Simulation summary

Calculations on DyNiO3 (Pnma) with PBE+U yield a volume of 10.9 A^3/atom. Calculations on Ti4CAs (#119) with DFT (PBEsol) yield a volume of 16.2 A^3/atom. Calculations on ZrHf2Si3N8 (#1) with MACE-MPA-0 (machine-learned potential) yield a volume of 11.7 A^3/atom. Calculations on Ge5Si7 (#156) with PET-OMat-S (machine-learned potential) yield a volume of 21.7 A^3/atom.